DFT results

compound & symmetry & system & measured & method & remark & calculated electronic band gap [eV] \\
\hline
Mg3Sn2Se2Te3 & C2/m, No. 12 & - & - & HSE & - & 0.4 \\
MnPd2Al4 & R-3m, No. 166 & (10-10)-layered antiferromagnetic order & - & HSE & - & 0.0 \\
Cd7S5SeTe & R3m, No. 160 & - & - & HSE & - & 0.0 \\
IrCo2Cu2Al & Imm2, No. 44 & - & - & HSEsol & - & 0.0 \\
LiRhSe2 & P-3m1, No. 164 & - & - & WC & - & 0.4 \\
Ba2AlO4 & I4/mmm, No. 139 & - & - & DFT-LDA & - & 0.0 \\
GeSnS2Te2 & P-3m1, No. 164 & - & - & r2SCAN+D3(BJ) & - & 0.0 \\
PbHfSiO5 & C2/c, No. 15 & - & - & HSE & - & 4.7 \\
Ni5GaAs & P4/mmm, No. 123 & - & - & HISS & - & 0.0 \\
CrRh4 & I4/m, No. 87 & biaxially strained by -3% in the (001) plane, cell otherwise fixed & - & PBEsol+DMFT & - & 0.0 \\
RbCuC2 & P42/mmc, No. 131 & - & - & GGA-PBEsol & - & 1.8 \\
PdNi7 & P-6m2, No. 187 & - & - & HISS & - & 0.0 \\
Pb2Zn2S3Te & Amm2, No. 38 & pressurized to 1 GPa & - & SCAN0 & - & 1.6 \\
TaW2C2 & P63/mmc, No. 194 & - & - & LAK & - & 0.0 \\
GaSbO4 & C2/m & - & - & GW (G0W0 from r2SCAN) & - & 3.7 \\
cadmium hexafluorozirconate & R-3, No. 148 & - & - & r2SCAN0 & - & 9.4 \\
Mg2AgAuS4 & Cmmm, No. 65 & - & - & AM05 & doubtful: the gap is so narrow that the bands may be crossed or inverted & 0.1 \\
C16H10HgN4O2 & P-1 & - & - & HSE06+D3(BJ) & - & 2.7 \\
NaAlSe2 & I-42d, No. 122 & - & - & r²SCAN & - & 3.4 \\
Pb2Cd2SnSe5 & Cm & on the lattice of Pb2Cd2ZnSe5 & - & HSE & - & 0.9 \\
Mg2Sc3MnS8 & R-3m & at 1 GPa & - & r²SCAN & - & 0.0 \\
Ta4Ru & I4/m, No. 87 & - & - & HSE & - & 0.0 \\
Fe5Si7 & I4mm, No. 107 & biaxially strained by -1% in the (001) plane & - & PBEsol+DMFT & - & 0.0 \\
LiBGeO4 & I-4, No. 82 & - & - & PBEsol+D3(BJ) & - & 4.7 \\
Pb4SnS3Se2 & I4/mmm, No. 139 & uniaxial [110] strain of +1% & - & HSE & - & 0.5 \\
C16H28CuN2O2 & C2/c & -1.5% biaxial strain in the (100) plane & - & vdW-DF-cx & - & 0.6 \\
CaAgBi & P63/mmc, No. 194 & - & - & rev-vdW-DF2 & - & 0.0 \\
nickel & - & biaxially strained by +1.5% in the (110) plane, cell otherwise fixed & unstrained Ni (Fm-3m): band gap = 0 eV (a metal, no gap) & PBEsol+DMFT & - & 0.0 \\
C12H8N2Te4 & P-1 & - & - & r2SCAN+D3(BJ)-ATM & - & 0.0 \\
ErB2C & Pmma, No. 51 & - & - & HSE & - & 0.0 \\
MnHfSb2 & P-3m1, No. 164 & - & - & r²SCAN & - & 0.0 \\
Ti2WAl2 & C2/m, No. 12 & - & - & HSEsol & - & 0.0 \\